Calculations on Ta2SiGe in Pmmm with MACE-MPA-0 (machine-learned potential) yield a volume of 16 Å³ per atom.
Calculations on Ga2AlSb3 in P3m1 with r²SCAN yield a theoretical band gap of 0.6 eV.
With revTPSS, we obtain for FeRe$_2$CSn in P4/mmm, no. 123 (remark: not the ground state) a volume of 13 Å³ per atom.
In experiments on unstrained LiF (Fm-3m), the band gap is 13.6 eV (direct, at zone centre). Calculations on rocksalt lithium fluoride (-1% uniaxial strain parallel to [001]) with HSE06@PBE yield a theoretical smallest direct gap of 11.07 eV.